First-principles data

Q: What does scalar-relativistic LDA give for the S–Zn pair (neutral atoms, isolated) (lowest state identified, atoms colliding head-on, vs. initial relative kinetic energy) (remark: not checked against measurements)?
A: The turning-point distance for a collision energy of 1000 eV is 0.4869 Å and the turning-point distance for a collision energy of 3000 eV is 0.3246 Å.

Q: What does scalar-relativistic CCSD(T) give for the Cl–Re pair (neutral atoms, isolated) (lowest state identified, atoms colliding head-on, vs. initial relative kinetic energy) (remark: not checked against measurements)?
A: The turning-point distance for a collision energy of 300 eV is 0.828 Å, the turning-point distance for a collision energy of 1000 eV is 0.592 Å and the turning-point distance for a collision energy of 3000 eV is 0.4192 Å.

Task: estimate the scalar-relativistic LDA result for the Be–Ru pair (neutral atoms, isolated) (lowest state identified, atoms colliding head-on, vs. initial relative kinetic energy) (remark: not checked against measurements).
Answer: turning-point distance for a collision energy of 1 eV 1.394 Å, turning-point distance for a collision energy of 3 eV 1.326 Å, turning-point distance for a collision energy of 10 eV 1.165 Å, turning-point distance for a collision energy of 30 eV 0.968 Å, turning-point distance for a collision energy of 100 eV 0.745 Å and turning-point distance for a collision energy of 300 eV 0.540 Å

Task: estimate the scalar-relativistic MP2 result for the Br–Ag pair (neutral atoms, isolated) (lowest state identified, atoms colliding head-on, vs. initial relative kinetic energy) (remark: not checked against measurements).
Answer: turning-point distance for a collision energy of 1000 eV 0.655 Å and turning-point distance for a collision energy of 3000 eV 0.4667 Å

Task: estimate the scalar-relativistic LDA result for the Ti–Ba pair (neutral atoms, isolated) (lowest state identified, atoms colliding head-on, vs. initial relative kinetic energy) (remark: not checked against measurements).
Answer: turning-point distance for a collision energy of 1 eV 1.975 Å, turning-point distance for a collision energy of 3 eV 1.859 Å, turning-point distance for a collision energy of 10 eV 1.654 Å, turning-point distance for a collision energy of 30 eV 1.414 Å, turning-point distance for a collision energy of 100 eV 1.124 Å and turning-point distance for a collision energy of 300 eV 0.864 Å

Q: What does scalar-relativistic PBE0 give for the Ti–Pd pair (neutral atoms, isolated) (lowest state identified, atoms colliding head-on, vs. initial relative kinetic energy) (remark: not checked against measurements)?
A: The turning-point distance for a collision energy of 1 eV is 1.697 Å, the turning-point distance for a collision energy of 3 eV is 1.611 Å, the turning-point distance for a collision energy of 10 eV is 1.453 Å, the turning-point distance for a collision energy of 30 eV is 1.263 Å, the turning-point distance for a collision energy of 100 eV is 1.023 Å and the turning-point distance for a collision energy of 300 eV is 0.806 Å.

Q: What does scalar-relativistic r²SCAN give for the F–Tl pair (neutral atoms, isolated) (lowest state identified, atoms colliding head-on, vs. initial relative kinetic energy) (remark: not checked against measurements)?
A: The turning-point distance for a collision energy of 300 eV is 0.739 Å, the turning-point distance for a collision energy of 1000 eV is 0.520 Å and the turning-point distance for a collision energy of 3000 eV is 0.3527 Å.

Task: estimate the scalar-relativistic ωB97M-V result for the Ru–Ba pair (neutral atoms, isolated) (lowest state identified, atoms colliding head-on, vs. initial relative kinetic energy) (remark: not checked against measurements).
Answer: turning-point distance for a collision energy of 1 eV 1.841 Å, turning-point distance for a collision energy of 3 eV 1.768 Å, turning-point distance for a collision energy of 10 eV 1.629 Å, turning-point distance for a collision energy of 30 eV 1.446 Å, turning-point distance for a collision energy of 100 eV 1.206 Å and turning-point distance for a collision energy of 300 eV 0.974 Å

Q: What does scalar-relativistic MP2 give for an isolated pair of neutral Al and V atoms (lowest electronic state found, head-on collision, by centre-of-mass energy) (remark: not checked against measurements)?
A: The turning-point distance for a collision energy of 1 eV is 1.871 Å, the turning-point distance for a collision energy of 3 eV is 1.711 Å, the turning-point distance for a collision energy of 10 eV is 1.417 Å, the turning-point distance for a collision energy of 30 eV is 1.170 Å, the turning-point distance for a collision energy of 100 eV is 0.913 Å and the turning-point distance for a collision energy of 300 eV is 0.652 Å.

Task: estimate the scalar-relativistic r²SCAN result for the Mn–Se pair (neutral atoms, isolated) (lowest state identified, atoms colliding head-on, vs. initial relative kinetic energy) (remark: not checked against measurements).
Answer: turning-point distance for a collision energy of 1 eV 1.685 Å, turning-point distance for a collision energy of 3 eV 1.619 Å, turning-point distance for a collision energy of 10 eV 1.472 Å, turning-point distance for a collision energy of 30 eV 1.270 Å, turning-point distance for a collision energy of 100 eV 1.013 Å and turning-point distance for a collision energy of 300 eV 0.787 Å

Q: What does scalar-relativistic ωB97M-V give for the B–Ni pair (neutral atoms, isolated) (lowest state identified, atoms colliding head-on, vs. initial relative kinetic energy) (remark: not checked against measurements)?
A: The turning-point distance for a collision energy of 1 eV is 1.252 Å, the turning-point distance for a collision energy of 3 eV is 1.185 Å, the turning-point distance for a collision energy of 10 eV is 1.047 Å, the turning-point distance for a collision energy of 30 eV is 0.874 Å, the turning-point distance for a collision energy of 100 eV is 0.678 Å and the turning-point distance for a collision energy of 300 eV is 0.501 Å.

Task: estimate the scalar-relativistic CCSD(T) result for the Cr–Os pair (neutral atoms, isolated) (lowest state identified, atoms colliding head-on, vs. initial relative kinetic energy) (remark: not checked against measurements; lacks spin-orbit coupling, which matters here).
Answer: turning-point distance for a collision energy of 30 eV 1.258 Å and turning-point distance for a collision energy of 100 eV 1.047 Å

Q: What does scalar-relativistic LDA give for the Cl–Sn pair (neutral atoms, isolated) (lowest state identified, atoms colliding head-on, vs. initial relative kinetic energy) (remark: not checked against measurements)?
A: The turning-point distance for a collision energy of 1 eV is 1.754 Å, the turning-point distance for a collision energy of 3 eV is 1.694 Å, the turning-point distance for a collision energy of 10 eV is 1.557 Å, the turning-point distance for a collision energy of 30 eV is 1.354 Å, the turning-point distance for a collision energy of 100 eV is 1.069 Å and the turning-point distance for a collision energy of 300 eV is 0.816 Å.

Task: estimate the scalar-relativistic PBE0 result for an isolated pair of neutral Ru and Re atoms (lowest electronic state found, head-on collision, by centre-of-mass energy) (remark: not checked against measurements).
Answer: turning-point distance for a collision energy of 300 eV 0.946 Å, turning-point distance for a collision energy of 1000 eV 0.721 Å and turning-point distance for a collision energy of 3000 eV 0.530 Å

Q: What does scalar-relativistic ωB97M-V give for the Mn–Ni pair (neutral atoms, isolated) (lowest state identified, atoms colliding head-on, vs. initial relative kinetic energy) (remark: not checked against measurements)?
A: The turning-point distance for a collision energy of 1000 eV is 0.519 Å and the turning-point distance for a collision energy of 3000 eV is 0.3648 Å.

Task: estimate the scalar-relativistic MP2 result for the Ne–Y pair (neutral atoms, isolated) (lowest state identified, atoms colliding head-on, vs. initial relative kinetic energy) (remark: not checked against measurements; less sure, as one determinant describes the pair poorly).
Answer: turning-point distance for a collision energy of 100 eV 0.909 Å

Task: estimate the scalar-relativistic MP2 result for an isolated pair of neutral P and Ta atoms (lowest electronic state found, head-on collision, by centre-of-mass energy) (remark: not checked against measurements; lacks spin-orbit coupling, which matters here).
Answer: turning-point distance for a collision energy of 1 eV 1.671 Å, turning-point distance for a collision energy of 3 eV 1.621 Å, turning-point distance for a collision energy of 10 eV 1.499 Å, turning-point distance for a collision energy of 30 eV 1.300 Å and turning-point distance for a collision energy of 300 eV 0.802 Å

Task: estimate the scalar-relativistic CCSD(T) result for the Sc–Pb pair (neutral atoms, isolated) (lowest state identified, atoms colliding head-on, vs. initial relative kinetic energy) (remark: not checked against measurements; lacks spin-orbit coupling, which matters here).
Answer: turning-point distance for a collision energy of 1 eV 2.166 Å, turning-point distance for a collision energy of 3 eV 2.004 Å, turning-point distance for a collision energy of 10 eV 1.753 Å, turning-point distance for a collision energy of 30 eV 1.486 Å and turning-point distance for a collision energy of 100 eV 1.169 Å

Task: estimate the scalar-relativistic CCSD(T) result for an isolated pair of neutral Xe and Tl atoms (lowest electronic state found, head-on collision, by centre-of-mass energy) (remark: not checked against measurements; less sure, as one determinant describes the pair poorly).
Answer: turning-point distance for a collision energy of 1000 eV 0.791 Å

Task: estimate the scalar-relativistic MP2 result for the Co–W pair (neutral atoms, isolated) (lowest state identified, atoms colliding head-on, vs. initial relative kinetic energy) (remark: not checked against measurements; lacks spin-orbit coupling, which matters here; far from CCSD(T), as second order isn't enough).
Answer: turning-point distance for a collision energy of 1 eV 1.522 Å, turning-point distance for a collision energy of 3 eV 1.481 Å, turning-point distance for a collision energy of 10 eV 1.379 Å and turning-point distance for a collision energy of 30 eV 1.239 Å

Task: estimate the scalar-relativistic PBE0 result for the P–Br pair (neutral atoms, isolated) (lowest state identified, atoms colliding head-on, vs. initial relative kinetic energy) (remark: not checked against measurements).
Answer: turning-point distance for a collision energy of 1 eV 1.690 Å, turning-point distance for a collision energy of 3 eV 1.622 Å, turning-point distance for a collision energy of 10 eV 1.475 Å, turning-point distance for a collision energy of 30 eV 1.275 Å, turning-point distance for a collision energy of 100 eV 0.999 Å and turning-point distance for a collision energy of 300 eV 0.735 Å

Q: What does scalar-relativistic Hartree-Fock give for the N–Sb pair (neutral atoms, isolated) (lowest state identified, atoms colliding head-on, vs. initial relative kinetic energy) (remark: not checked against measurements)?
A: The turning-point distance for a collision energy of 1000 eV is 0.4535 Å and the turning-point distance for a collision energy of 3000 eV is 0.2893 Å.

Task: estimate the scalar-relativistic MP2 result for an isolated pair of neutral Se and Bi atoms (lowest electronic state found, head-on collision, by centre-of-mass energy) (remark: not checked against measurements; lacks spin-orbit coupling, which matters here).
Answer: turning-point distance for a collision energy of 1 eV 1.942 Å, turning-point distance for a collision energy of 3 eV 1.868 Å, turning-point distance for a collision energy of 10 eV 1.709 Å, turning-point distance for a collision energy of 30 eV 1.491 Å and turning-point distance for a collision energy of 100 eV 1.209 Å

Q: What does scalar-relativistic ωB97M-V give for the He–Nb pair (neutral atoms, isolated) (lowest state identified, atoms colliding head-on, vs. initial relative kinetic energy) (remark: not checked against measurements)?
A: The turning-point distance for a collision energy of 1000 eV is 0.2592 Å and the turning-point distance for a collision energy of 3000 eV is 0.1461 Å.